First-principles data

| Crystal | Space group | Case | Functional | Remark | net magnetization [μB per atom] | expt. |
|---|---|---|---|---|---|---|
| ZnMnSr2O2Se2 | Cm | in the unit cell of Sr2MnZnO2S2 | DFT (r2SCAN) | - | 0.00 | - |
| alpha-VSr2O4 | - | - | PBEsol+SOC | - | 0.12 | - |
| Co7In | Fm-3m | - | DFT (r2SCAN) | - | 1.51 | - |
| Pt2RuV | P4/mmm | - | DFT (r2SCAN) | doubtful | 0.12 | - |
| Ca3Ni2O5 | Immm | - | r2SCAN+rVV10 | - | 0.00 | - |
| MnAg2GeS4 | I-4 | - | PBEsol+SOC | - | 0.00 | - |
| Al4RuAgCo4 | P2/m | - | HSEsol | - | 0.78 | - |
| CdI2-type vanadium(IV) telluride | - | -1.5% isotropic strain within the (0001) plane | DFT (LDA) | - | 0.16 | - |
| CuFe4Cr | F-43m | - | r2SCAN+rVV10 | - | 2.40 | - |
| Pd2Co3La | Cmmm | -1% uniaxial strain parallel to [010] | HISS | - | 0.96 | - |
| AlCo7 | Fm-3m | -0.75% uniaxial strain parallel to [001] | DFT-PBEsol | - | 1.20 | - |
| CrSrF6 | R-3m | - | WC | - | 0.25 | - |
| VN2F4 | P-1 | - | rVV10 | - | 0.14 | - |
| L12 Ni3Mn | Pm-3m | -1.6% isotropic strain within the (001) plane | optB88-vdW | - | 1.16 | unstrained Ni3Mn (Cu3Au(L1_2) type, ordered, Pm-3m): saturation moment per atom = 1.1 μB (extrapolated to 0 K, highest reported value) |
| Au5Mn | Cmmm | in the unit cell of MnPd5 | DFT (r2SCAN) | - | 0.73 | - |
| VZrHf2N4 | Pmmm | - | TM | doubtful: the run may have ended in a false, metastable or unconverged electronic or spin state | 0.00 | - |
| Co4YMg | F-43m | - | hybrid DFT (HSE06) | - | 0.99 | - |
| Ni4PtPdFe2B4 | Amm2 | - | DFT (r2SCAN) | - | 0.47 | - |
| Fe2InPb | Imm2 | - | hybrid DFT (HSE06) | - | 1.37 | - |
| FrOsF6 | R-3m | - | RS-DDH | - | 0.38 | - |
| Co4Pt3Ni | C222 | - | DFT-PBEsol | - | 1.10 | - |
| χ-Co3W | - | -3% uniaxial strain parallel to [0001] | hybrid DFT (HSE06) | - | 0.62 | - |
| Pt5Co | P4/mmm | - | vdW-DF-C09 | - | 0.48 | - |
| diiron silicide | P-3m1 | (0001)-plane biaxial strain: +1%, cell clamped out of plane | HISS | - | 1.69 | - |
| CsCl-type cobalt monosilicide | Pm-3m | ε = +1% along [001], all other strain components zero | HSE12s | - | 0.47 | - |
| FeScF6 | R-3 | on the lattice of FeAuF6 | DFT (r2SCAN) | - | 0.62 | - |
| FeAgNaBr4 | P2/m | - | DFT (r2SCAN) | - | 0.57 | - |
| CoFeRe | P3m1 | - | DFT-PBEsol | - | 0.98 | - |
| PtCuPd4Fe2 | Cmmm | - | optB86b-vdW | - | 0.95 | - |
| BaIrAsO6 | P312 | - | SOGGA | - | 0.22 | - |
| CdNiC2O6 | R-3 | -2% biaxial strain in the (0001) plane | r2SCAN+rVV10 | - | 0.20 | - |
| CrIr3 | Pm-3m | - | PBEsol+SOC | - | 0.28 | - |